DFT results

Task: estimate the DD-RSH-CAM result for a missing O atom (v(O)) in double perovskite Sr2InNbO6 (space group P21/c, No. 14) (Wyckoff 4e, x = 0.26, y = 0.73, z = 0.46).
Answer: transition level above valence band (-1/-2) 5.64 eV and transition level below conduction band (-1/-2) 0.90 eV

Task: estimate the DFT-HSE06 result for a substitutional N impurity at the Se site (N(Se)) in Ag2CdSnSeS3 (space group Cm, No. 8).
Answer: transition level above valence band (0/-1) 0.47 eV and transition level below conduction band (0/-1) 0.65 eV

Q: What does DFT-HSE06 give for a Sn-on-Cu antisite (Sn(Cu)) in stannite Cu2BeSnS4 (remark: further charges may be stable)?
A: The transition level above valence band (+3/+2) is 0.01 eV, the transition level below conduction band (+3/+2) is 1.14 eV, the transition level above valence band (+2/+1) is 0.12 eV, the transition level below conduction band (+2/+1) is 1.03 eV, the transition level above valence band (+1/0) is 1.13 eV and the transition level below conduction band (+1/0) is 0.03 eV.

Q: What does r2SCAN with HSE06 band edges give for a substitutional Gd impurity at the Mg site (Gd(Mg)) in ilmenite MgSnO3 (remark: further charges may be stable; 4f levels left out)?
A: The transition level above valence band (+1/0) is 4.47 eV and the transition level below conduction band (+1/0) is 0.04 eV.

Task: estimate the r2SCAN with HSE06 band edges result for interstitial Os in LiMg4Os2H13 (space group P63/mmc) (remark: further charges may be stable).
Answer: transition level above valence band (-2/-4) 3.40 eV and transition level below conduction band (-2/-4) 1.19 eV

Task: estimate the DFT-r2SCAN result for a defect pair of a substitutional C impurity at the N site and an O-on-N antisite (C(N)–O(N)) in Si2N2O (space group Cmc21, No. 36) (remark: C_N–O_N(0) is lower with its parts further apart).
Answer: transition level above valence band (+1/0) 1.24 eV and transition level above valence band (0/-2) 4.52 eV

Task: estimate the r2SCAN with HSE06 band edges result for a N self-interstitial (N(i)) in ScAlN2 (space group Pmc21, No. 26).
Answer: transition level above valence band (+1/0) 1.23 eV

Q: What does DD-RSH-CAM give for a Se-on-Bi antisite (Se(Bi)) in Bi2Se3 (space group C2/m, No. 12) (crystallographic site 4i, (x, y, z) = (0.23, 0, 0.7)) (remark: further charges may be stable)?
A: The transition level above valence band (+1/-1) is 0.74 eV and the transition level below conduction band (+1/-1) is 0.06 eV.

Task: estimate the r2SCAN with HSE06 band edges result for a substitutional W impurity at the Ta site (W(Ta)) in alumotantite (AlTaO4).
Answer: transition level above valence band (+1/0) 3.71 eV, transition level below conduction band (+1/0) 1.25 eV, transition level above valence band (0/-1) 4.13 eV, transition level below conduction band (0/-1) 0.83 eV, transition level above valence band (-1/-2) 4.70 eV and transition level below conduction band (-1/-2) 0.26 eV

Task: estimate the r2SCAN with HSE06 band edges result for a missing Y atom (v(Y)) in YOF (space group Pnma, No. 62) (remark: further charges may be stable).
Answer: transition level above valence band (-2/-3) 2.15 eV and transition level below conduction band (-2/-3) 4.51 eV

Q: What does DFT-HSE06 give for a substitutional Ta impurity at the Ti site (Ta(Ti)) in anatase TiO2 (space group I41/amd, No. 141) (remark: further charges may be stable)?
A: The transition level above valence band (+1/0) is 3.67 eV.

Q: What does r2SCAN with HSE06 band edges give for W on Nb's site in CuNb13O33 (space group C2/m) (site 4i at 0.07 0 0.73) (remark: further charges may be stable; By its imaginary polar vibration the perfect crystal would distort at 0 K, and these numbers are for the undistorted form)?
A: The transition level above valence band (+1/0) is 1.97 eV.

Task: estimate the DFT-HSE06 result for a missing O atom (v(O)) in La3CoWO6S3 (space group P63/m, No. 176).
Answer: transition level above valence band (+2/+1) 0.82 eV and transition level below conduction band (+2/+1) 1.16 eV

Q: What does r2SCAN+rVV10 with HSE06 band edges give for a S self-interstitial (S(i)) in Ba2TiS4 (space group Pnma, No. 62)?
A: The transition level above valence band (0/-2) is 2.18 eV and the transition level below conduction band (0/-2) is 0.77 eV.

Task: estimate the DD-RSH-CAM result for Cu on Si's site in diamond cubic Si (space group Fd-3m).
Answer: transition level above valence band (-1/-2) 1.03 eV and transition level below conduction band (-1/-2) 0.06 eV
As measured, Si (Fd-3m) has a defect level below the conduction band of 0.16 eV (for Cu, double acceptor, substitutional).

Task: estimate the DFT-HSE06 result for a missing S atom (v(S)) in alpha-HgS (remark: further charges may be stable).
Answer: transition level above valence band (+2/0) 0.77 eV and transition level below conduction band (+2/0) 1.53 eV

Task: estimate the r2SCAN with HSE06 band edges result for a missing Sr atom (v(Sr)) in Li4SrP2 (space group R-3m, No. 166) (remark: further charges may be stable).
Answer: transition level above valence band (+2/0) 0.26 eV, transition level below conduction band (+2/0) 1.39 eV, transition level above valence band (0/-2) 0.28 eV and transition level below conduction band (0/-2) 1.37 eV

Task: estimate the DFT-HSE06 result for a substitutional F impurity at the Te site (F(Te)) in Nb2SiTe4 (space group P21/c, No. 14) (Wyckoff 4e, x = 0.38, y = 0.52, z = 0.62).
Answer: transition level above valence band (0/-1) 0.29 eV and transition level below conduction band (0/-1) 0.09 eV

Q: What does r2SCAN with HSE06 band edges give for a substitutional Mo impurity at the Mn site (Mo(Mn)) in AgMnO4 (space group P21/c, No. 14)?
A: The transition level above valence band (0/-1) is 0.17 eV and the transition level below conduction band (0/-1) is 1.27 eV.

Task: estimate the r2SCAN with HSE06 band edges result for a substitutional W impurity at the Nb site (W(Nb)) in corundum-type Mg4Nb2O9.
Answer: transition level above valence band (+1/0) 4.30 eV, transition level below conduction band (+1/0) 0.97 eV, transition level above valence band (0/-1) 4.64 eV and transition level below conduction band (0/-1) 0.63 eV

Task: estimate the DFT-HSE06 result for a substitutional Ga impurity at the Ge site (Ga(Ge)) in SnGe7Te8 (space group R3m, No. 160) (crystallographic site 9b, atomic coordinates (0.17, 0.83, 0.33)).
Answer: transition level above valence band (0/-1) 0.00 eV and transition level below conduction band (0/-1) 0.56 eV

Q: What does DFT-HSE06 give for a Ge self-interstitial (Ge(i)) in orthorhombic Ca2Ge?
A: The transition level above valence band (+1/0) is 0.27 eV, the transition level below conduction band (+1/0) is 0.47 eV, the transition level above valence band (0/-1) is 0.34 eV, the transition level below conduction band (0/-1) is 0.40 eV, the transition level above valence band (-1/-2) is 0.55 eV and the transition level below conduction band (-1/-2) is 0.19 eV.

Q: What does r2SCAN with HSE06 band edges give for Li on Cd's site in CdO (space group Fm-3m) (remark: further charges may be stable)?
A: The transition level above valence band (+1/-1) is 0.11 eV.

Q: What does r2SCAN with HSE06 band edges give for a substitutional O impurity at the N site (O(N)) in Ba2NH (space group R-3m, No. 166) (remark: further charges may be stable)?
A: The transition level above valence band (+1/0) is 1.98 eV.